Calculated properties

According to an optimally tuned hybrid (PBE-based), HfTiO4 in P-1 has an optimally tuned short-range exact-exchange fraction of 23.2 % and a spread of the Wannier function used for tuning of 1.08 Å².
According to an optimally tuned hybrid (PBE-based), GeSiO4 in P3_121, #152 has an optimally tuned short-range exact-exchange fraction of 34.9 % and a spread of the Wannier function used for tuning of 1.43 Å².
According to an optimally tuned hybrid (PBE-based), wurtz-kesterite ZnAg2SiS4 has an optimally tuned short-range exact-exchange fraction of 30.4 % and a spread of the Wannier function used for tuning of 2.06 Å².
According to an optimally tuned hybrid (PBE-based), LiGe2N3 in Cmc2_1, #36 has an optimally tuned short-range exact-exchange fraction of 24.4 % and a spread of the Wannier function used for tuning of 1.42 Å².
According to an optimally tuned hybrid (PBE-based), In2BaTe2S2 in Cccm, #66 has an optimally tuned short-range exact-exchange fraction of 34.3 % and a spread of the Wannier function used for tuning of 3.19 Å².
According to an optimally tuned hybrid (PBE-based), ScCuSrTe3 in Cmcm, #63 has an optimally tuned short-range exact-exchange fraction of 33.2 % and a spread of the Wannier function used for tuning of 3.09 Å².
At the an optimally tuned hybrid (PBE-based) level, PtK2Te2 in Immm, #71 shows an optimally tuned short-range exact-exchange fraction of 33.8 % and a spread of the Wannier function used for tuning of 2.99 Å².
According to an optimally tuned hybrid (PBE-based), GaInSe2 in P3m1, #156 has an optimally tuned short-range exact-exchange fraction of 31.3 % and a spread of the Wannier function used for tuning of 5.25 Å².
According to an optimally tuned hybrid (PBE-based), Sc2TeO6 in P321, #150 has an optimally tuned short-range exact-exchange fraction of 26.2 % and a spread of the Wannier function used for tuning of 1.37 Å².
At the an optimally tuned hybrid (PBE-based) level, orthorhombic Sr2Si in Pnma shows an optimally tuned short-range exact-exchange fraction of 11.5 % and a spread of the Wannier function used for tuning of 5.25 Å².
According to an optimally tuned hybrid (PBE-based), MgSn2O5 in Cmcm has an optimally tuned short-range exact-exchange fraction of 28.4 % and a spread of the Wannier function used for tuning of 0.91 Å².
At the an optimally tuned hybrid (PBE-based) level, Mg6Se5S in C2/m, #12 shows an optimally tuned short-range exact-exchange fraction of 38.1 % and a spread of the Wannier function used for tuning of 2.31 Å².
At the an optimally tuned hybrid (PBE-based) level, Al2GaN3 in Cmc2_1, #36 shows an optimally tuned short-range exact-exchange fraction of 27.1 % and a spread of the Wannier function used for tuning of 1.29 Å².
According to an optimally tuned hybrid (PBE-based), Rb3YB2O6 in P-3m1, #164 has an optimally tuned short-range exact-exchange fraction of 31.9 % and a spread of the Wannier function used for tuning of 2.11 Å².
According to an optimally tuned hybrid (PBE-based), Ta2PbO6 in Pnma, #62 has an optimally tuned short-range exact-exchange fraction of 22.9 % and a spread of the Wannier function used for tuning of 1.21 Å².
According to an optimally tuned hybrid (PBE-based), AlAsSe3 in Cmc21 has an optimally tuned short-range exact-exchange fraction of 21.7 % and a spread of the Wannier function used for tuning of 3.60 Å².
At the an optimally tuned hybrid (PBE-based) level, MoScO4 in C2/m, #12 shows an optimally tuned short-range exact-exchange fraction of 19.3 % and a spread of the Wannier function used for tuning of 4.75 Å².
At the an optimally tuned hybrid (PBE-based) level, CdCu2SiTe2S2 in C2, #5 shows an optimally tuned short-range exact-exchange fraction of 26.8 % and a spread of the Wannier function used for tuning of 0.73 Å².
At the an optimally tuned hybrid (PBE-based) level, Zn4Se3S in R3m, #160 shows an optimally tuned short-range exact-exchange fraction of 35.7 % and a spread of the Wannier function used for tuning of 3.00 Å².
At the an optimally tuned hybrid (PBE-based) level, ScNa3Br6 in P-31c, #163 shows an optimally tuned short-range exact-exchange fraction of 50.8 % and a spread of the Wannier function used for tuning of 1.71 Å².
At the an optimally tuned hybrid (PBE-based) level, TaTlS3 in Pnma, #62 shows an optimally tuned short-range exact-exchange fraction of 20.9 % and a spread of the Wannier function used for tuning of 2.84 Å².
According to an optimally tuned hybrid (PBE-based), chalcopyrite GaInP2 has an optimally tuned short-range exact-exchange fraction of 22.2 % and a spread of the Wannier function used for tuning of 3.79 Å².
At the an optimally tuned hybrid (PBE-based) level, SnRb2As2 in Ibam, #72 shows an optimally tuned short-range exact-exchange fraction of 24.5 % and a spread of the Wannier function used for tuning of 3.55 Å².
According to an optimally tuned hybrid (PBE-based), TiGeO4 in Cmmm, #65 has an optimally tuned short-range exact-exchange fraction of 24.5 % and a spread of the Wannier function used for tuning of 0.91 Å².
According to an optimally tuned hybrid (PBE-based), Li2BrCl in P3m1 has an optimally tuned short-range exact-exchange fraction of 52.4 % and a spread of the Wannier function used for tuning of 1.67 Å².
According to an optimally tuned hybrid (PBE-based), chalcopyrite AlCuS2 has an optimally tuned short-range exact-exchange fraction of 26.0 % and a spread of the Wannier function used for tuning of 3.09 Å².
According to an optimally tuned hybrid (PBE-based), Cs3GaO3 in P21/c has an optimally tuned short-range exact-exchange fraction of 24.2 % and a spread of the Wannier function used for tuning of 1.75 Å².
At the an optimally tuned hybrid (PBE-based) level, chalcopyrite GaAgSe2 in I-42d, #122 shows an optimally tuned short-range exact-exchange fraction of 30.9 % and a spread of the Wannier function used for tuning of 2.45 Å².
According to an optimally tuned hybrid (PBE-based), YNaTe4 in P4/nbm, #125 has an optimally tuned short-range exact-exchange fraction of 29.0 % and a spread of the Wannier function used for tuning of 3.41 Å².
According to an optimally tuned hybrid (PBE-based), GaMg2AgTe4 in I-42m, #121 has an optimally tuned short-range exact-exchange fraction of 37.0 % and a spread of the Wannier function used for tuning of 3.10 Å².
According to an optimally tuned hybrid (PBE-based), CuCsO in Cmcm, #63 has an optimally tuned short-range exact-exchange fraction of 24.9 % and a spread of the Wannier function used for tuning of 1.34 Å².
At the an optimally tuned hybrid (PBE-based) level, Be2Y2GeO7 in P-42_1m, #113 shows an optimally tuned short-range exact-exchange fraction of 29.6 % and a spread of the Wannier function used for tuning of 1.17 Å².